Simulation summary

DFT-LDA run on α-Sn in Fd-3m (remark: doubtful) finished: mean density of states in a window of roughly ±0.2 eV centred on E_F = 0.095 states/eV per atom